[RPBE against the same mixture] cuprite Cu₂O, compare: mixture: energy in RPBE above the mixture of its competing phases = -32 meV per atom